[hybrid DFT (HSE06)] K4Mg2SnSi (space group Amm2): calculated band gap = 0.46 eV
[HSE06+D3] alpha-krypton difluoride, 4 GPa: calculated band gap = 5.10 eV
[vdW-DF] HfTi2Ga4 (space group Immm): density of states within about 0.2 eV of the Fermi energy = 0.489 states/eV per atom
[r2SCAN+D3(BJ)] C2H5N3O3 (space group Cc), 3 GPa: maximum distance from O to its first-shell neighbors = 1.242 Å, volumetric strain = -9.779 %